Calculated properties

A Hf atom (bonded to 4 O, and to 2 O of the surface) of intact adsorbed Hf(OMe)4 on hydroxylated (-111) surface of monoclinic ZrO2 with 4.5 bridging OH groups per nm² (surface coverage 0.75 nm⁻²) was studied in r²SCAN on r²SCAN+rVV10 geometries (remark: a bond of the surface opens), where its ground-state Bader charge of Hf equals 2.62 e, its net Bader charge of the core-ionized hafnium atom, core-hole charge included equals 2.76 e and its adsorbate's uptake of Bader electrons in response to core ionisation (overstates the charge transfer) equals 0.32.

Within rev-vdW-DF2, the reaction MoOCl3* → MoCl3* + O* on Mo(110) precovered with 7.1 CH3 per nm² (1.12 nm² cell) (remark: this method missed its lab check on clean surfaces' barriers; the layer rearranges into a higher form than its reference, and a lower one may exist; the saddle has no imaginary mode on a rigid slab; further bonds break past the saddle) is found to have an intrinsic activation energy of the surface step, from the adsorbed reactant of 0.51 eV.

A Ga atom (bonded to 3 C, and to N of the surface) of intact adsorbed GaMe3 on clean cubic TaN(100) in a distorted geometry (surface coverage 0.65 nm⁻²) was studied in r²SCAN on r²SCAN+rVV10 geometries (remark: the thin slab distorts; the surface is metastable, as it has a lower form), where its ground-state Bader charge of Ga equals 1.31 e, its net Bader charge of the core-ionized gallium atom, core-hole charge included equals 1.57 e and its adsorbate's uptake of Bader electrons in response to core ionisation (overstates the charge transfer) equals 0.47.

C at the O position complexed with Y at the Al position (CO–YAl) in alpha-aluminium oxide (charge -1, spin 1/2, about C1 symmetry, nucleus: Al with 5 O at 1.88 to 2.09 Å and 1 C at 1.96 Å, 1.96 Å from the atom with the most spin) was studied in r²SCAN on HSE06 geometries, where its ²⁷Al nuclear quadrupole coupling constant (NQCC) equals -13.7 MHz and its spin density integrated over the atom's Voronoi cell equals 0.004 electrons.

Vacancy-mediated migration of Pt in Pd2Si (dipalladium silicide) [P-62m, hexagonal] (replacing palladium, with a palladium-site vacancy as its partner) was studied in RPBE on r²SCAN geometries (remark: the same calculation in r2SCAN missed its lab check), where its Q at fixed vacancy concentration equals 0.88 eV.

An ordered monolayer of the carboxylic acid C5H10O2 (R-COOH → RCOO* + ½ H2, R = butyl) on unmodified palladium (111) (3.81 molecules/nm², 1 per cell) was studied in optB88-vdW on rev-vdW-DF2 geometries (remark: not checked against measurements; r2SCAN+rVV10's magnetism here may be an artefact), where its reaction energy per molecule relative to the uncoated surface and gas-phase molecules (negative = favorable) equals -0.85 eV.

gaseous Al(MeCp)Me2 (name: dimethyl(methylcyclopentadienyl)aluminium) was studied in G0W0@ωB97X-D3(BJ)//ωB97X-D3(BJ) (remark: not checked against measurements), where its binding energy of the occupied level numbered 20 from the HOMO, degenerate sets counted once equals 27.4 eV.

An O atom (neighbours Ga at 1.84 Å (which has 4 O), Ga at 1.85 Å (5 O), In at 2.24 Å (5 O)) in In-Ga-O in the amorphous phase (In:Ga at. ratio 1:5) (pristine, quenched model 3, 1 eV broadening, energies calibrated against the measured ZnO peak) was studied in LAK with a full core hole on r²SCAN geometries (remark: such values missed their lab check; a learned potential made the glass), where its E_onset (O K-edge, σ = 0.25 Mb) equals 532.11 eV, its normalized first moment of the O K-edge XAS spectrum over 528–548 eV equals 538.56 eV, its O K-edge XANES peak energy (peak 1 of 5) equals 533.9 eV, its photon energy of O K-edge absorption peak 2 of 5 equals 535.9 eV, its O K-edge XANES peak position (peak 3 of 5) equals 538.1 eV and its oxygen K-edge absorption peak energy (4th of 5 peaks) equals 540.1 eV.